{"compound": "the aqueous cleavage of the Si-N bond of Si(NH2)(OH)2-NH2 (a cluster model of silicon nitride) by acid hydrolysis with H3O⁺", "system": "3 further explicit waters, etchant at 1 mol/L, associative path", "method": "LC-ωPBE-D3(BJ)/SMD//B3LYP-D4", "remark": "this method missed its lab check; in ωB97M-V/SMD it lies below a neighboring minimum, so is no barrier from that side", "Gibbs free energy of the second transition state (H transfer) relative to the separated reactants at 25 °C [kJ mol⁻¹]": -9.0, "G_rel of the 3rd TS (2 H transfers, T = 25 °C, separated reactants as reference) [kJ mol⁻¹]": -8.7}
{"compound": "NCCN(a) → 2 CN(a) over Ru(101̄5)", "method": "harmonic transition-state theory on optB88-vdW//rev-vdW-DF2", "remark": "the same calculation in rev-vdW-DF2 missed its lab check on barriers", "log10 of the forward rate coefficient in s⁻¹ at 200 °C": 11.8, "log10 of the forward rate coefficient in s⁻¹ at 300 °C": 12.1, "log10 of the forward rate coefficient in s⁻¹ at 400 °C": 12.4, "log10 of the backward rate constant in site⁻¹ s⁻¹ at 300 °C and unit coverages": -5.5}
{"compound": "Pca2_1 ZrO₂ (111) slab in vacuum (2 cation layers)", "system": "polar axis [001], H₂O-covered surfaces (4 H₂O/46 Å² each)", "method": "PBEsol on r²SCAN+rVV10 geometries", "remark": "the same calculation in r2SCAN+rVV10 missed its lab check; includes the effect of the field from its faces' net charge", "average adsorption energy E_ads per H₂O molecule, referenced to the clean slab (negative if favourable) [eV]": -1.091}
{"compound": "(0001)-oriented β-Si₃N₄ with surface concentrations of 6.0 × 10¹⁴ NH₂/cm² and 6.0 × 10¹⁴ NH/cm²", "system": "adsorbed product of the step N-H* + N-SiH(NMe2)2* → (N)2SiH(NMe2)* + HNMe2 (earlier: SiH(NMe2)3 binds at N-H and loses NMe2 as HNMe2), surface coverage 0.67 nm⁻²", "method": "r²SCAN on r²SCAN+rVV10 geometries", "remark": "the product may have lower forms", "change in vacuum level on adsorption (after minus before) [eV]": 0.13}
{"compound": "Si(100) 2×1 with both atoms of every dimer bearing one H, after 3.4 HF per nm² have adsorbed", "system": "A = 1.18 nm² per surface cell", "method": "r²SCAN+rVV10", "remark": "a rebuilt layer, which a real surface needn't reach", "average Bader charge on added H atoms coordinated to 1 Si [e]": -0.67, "average H–Si bond length of added H bonded to 1 Si [angstrom]": 1.489}
{"compound": "amorphous InGaZnO₄ (a-InGaZnO₄)", "system": "O atom (bonded to 1 In, 1 Ga and 1 Zn; 3.32 Å from the defect) at an O vacancy (charge +2; the missing O was bonded to 1 In, 2 Ga and 1 Zn; nearest metals Ga at 2.3 Å, In at 2.4 Å, Ga at 2.5 Å, Ga at 2.8 Å and Zn at 2.9 Å)", "method": "HSE06 on r²SCAN geometries", "remark": "such values missed their lab check; a learned potential made the glass", "C_Q (e²qQ/h) of ¹⁷O [MHz]": 5.48}
{"compound": "WC-type MoC", "system": "crystal structure from r2SCAN", "method": "r²SCAN with spin–orbit coupling", "product of bulk resistivity and electron mean free path for current along a, with constant mean free path [×10⁻¹⁶ Ω m²]": 16.1, "(ρ₀λ)_c, constant mean free path [×10⁻¹⁶ Ω m²]": 20.6, "ρλ (constant λ, from direction-averaged σ) [×10⁻¹⁶ Ω m²]": 17.4}
{"compound": "cubic GaP", "system": "interstitial Ni atom", "method": "DFT-HSE06", "remark": "a lower state may be missing; less sure for a partly filled d or f shell; this method missed its lab check", "(+/0) donor level above the valence band [eV]": 0.73, "(+/0) donor level below the conduction band [eV]": 1.53}
{"compound": "PSG with a cation fraction P/(P + Si) of 1/9 (model Si₃₂P₄O₇₄)", "system": "reaction Si-O + H2 → Si-H + H-O of one molecule with one Si-O bond, representative scissile bond of 1.62 Å, attacked Si center 4-fold coordinated by O, departing O 2-fold by Si with a bond angle of 148°", "method": "rev-vdW-DF2 on r²SCAN+rVV10 geometries", "remark": "barely checked against measurements; the glass is a bond-switching model; probably about 0.2 eV too low, to judge by coupled cluster on molecules", "transition-state energy relative to the gas-phase molecule and pristine glass [eV]": 2.62, "activation energy Ea from the lowest-energy pre-reaction state at the bond [eV]": 2.50}
{"compound": "amorphous In-Ga-Zn-O (In:Ga:Zn = 2:3:1)", "system": "In atom (bonded to 6 O at 2.10 to 2.49 Å), pristine structure from quench run 1", "method": "r²SCAN with semicore states", "remark": "such values missed their lab check, which had only other elements; a learned potential made the glass", "C_Q (e²qQ/h) of ¹¹⁵In [MHz]": -203}
{"compound": "CHCHCHCO on Rh(111)", "method": "rev-vdW-DF2", "d(C_ads–Rh_surf), shortest [angstrom]": 2.04, "d(O_ads–Rh_surf), shortest [angstrom]": 2.11, "longest C–H bond in the adsorbed species [angstrom]": 1.13, "maximum C-C bond length within the adsorbate [angstrom]": 1.46, "internal C-O bond length of the adsorbate [angstrom]": 1.27}
{"compound": "the gas-phase reaction Ta(OtBu)5 + HF → TaF(OtBu)4 + tBuOH", "method": "PBE0-D3(BJ)", "remark": "not checked against measurements", "molar enthalpy of reaction, Δ_rH_m, at 298 K [kJ mol⁻¹]": -52.3, "reaction entropy at 298 K and 1 bar [J/(mol K)]": 68}
{"compound": "aqueous [CoCl₂(H₂O)₄] complex", "system": "octahedral, spin multiplicity 4", "method": "B3LYP-D4/C-PCM with no outer waters", "largest harmonic vibrational wave number ν̃ [cm⁻¹]": 3827}
{"compound": "Zr_Mo with an adjacent S vacancy in freestanding single-layer 2H-MoS₂", "method": "r²SCAN+rVV10", "remark": "such values missed their lab check", "(-/2-) double acceptor level above the valence band [eV]": 1.69, "(-/2-) double acceptor level below the conduction band [eV]": 0.08, "ε(-1/-2) vs. vacuum [eV]": -4.47}
{"compound": "attack of an F⁻ ion on GeH(GeH₃)F–H (a cluster mimicking germanium) with Ge–H bond cleavage under aqueous conditions", "system": "3 extra explicit H2O, [etchant] = 1 M, associative pathway", "method": "r²SCAN-D4/SMD//B3LYP-D4", "remark": "this method missed its lab check; a lower path may exist; ωB97M-V's barriers for Ge and SiGe are far above those from measured etch rates", "free energy of activation ΔG_act (25 °C, max. rise from reactants or any prior minimum) [kJ mol⁻¹]": 139.7, "log10 of the Eyring rate constant per bond (s⁻¹) at 25 °C and 1 M etchant": -11.7}
{"compound": "pyridine adsorbed on bare GaN(10-10)", "system": "associative (non-dissociative) adsorption at 1.01 nm⁻²", "method": "HSE06-D3//r²SCAN+rVV10", "remark": "not checked against measurements", "adsorption energy E_ads (negative = exothermic) [eV]": -1.76}
{"compound": "zircon-type ZrSiO₄", "system": "Al replacing Si", "method": "DFT-HSE06", "remark": "a further charge may be stable; not checked against measurements", "most positive stable charge state [e]": 0.00, "minimum stable charge q_min [e]": -1}
{"compound": "the reaction CH3CCH3* → CH3CCH2* + H* on Si-terminated tetragonal WSi2(112)", "method": "optB88-vdW//rev-vdW-DF2", "remark": "not checked against measurements", "surface reaction energy ΔE, each adsorbate in its own cell [eV]": -0.36}
{"compound": "bare Cu(111) surface", "system": "ordered monolayer of the phosphonic acid C12H24F3O3P (R-PO(OH)2 → RPO3H* + ½ H2, R = 12,12,12-trifluorododecyl), areal density 4.55 nm⁻², 1-molecule supercell", "method": "rev-vdW-DF2", "remark": "this kind of calculation missed its lab check", "monolayer height, measured from the uncoated surface's highest atom to the molecules' highest atom with H omitted [angstrom]": 16.5}
{"compound": "CH₂CHCH* + O* -> CH₂CHC* + OH* on Ir (211)", "method": "r²SCAN+rVV10//rev-vdW-DF2", "remark": "the same calculation in rev-vdW-DF2 missed its lab check; a much lower path may exist", "activation barrier from reactants adsorbed at infinite separation [eV]": 1.91}
{"compound": "gaseous SnCl(NH2)3⁻", "system": "doublet, anion of: triamidochlorotin", "method": "ωB97X-D3(BJ)", "minimum Hirshfeld-partitioned net spin population of an NH₂ ligand": 0.04, "highest net Hirshfeld spin carried by any one amido (NH2) ligand": 0.20}
{"compound": "GaAs", "space_group": "F4̄3m", "system": "biaxial tension, εxx = εyy, σzz = 0, z ⊥ (111)", "method": "DFT-r2SCAN", "effective elastic constant of the slowest sound wave at a biaxial strain of 16% [GPa]": 11.7}
{"compound": "gas-phase reaction AlHF2 → AlF2 + H", "method": "ωB97M-V//PBE0-D3(BJ)", "remark": "not checked against measurements", "298 K enthalpy of reaction [kJ mol⁻¹]": 365.7}
{"compound": "porous organosilicate glass (SiCOH) with a CH3:Si ratio of 2:3 (Si₂₇C₁₈O₄₅H₅₄ model)", "system": "reaction Si-CH3 + H2O → Si-OH + CH4 of one molecule with one Si-CH3 bond, typical-bond average, N = 3", "method": "r²SCAN on r²SCAN+rVV10 geometries", "remark": "the same calculation in r2SCAN+rVV10 missed its lab check on reaction energies; the glass is a bond-switching model", "energy of reaction (referenced to the free gas and pristine glass, with the byproduct desorbed to the gas phase, negative when favorable) [eV]": -1.21}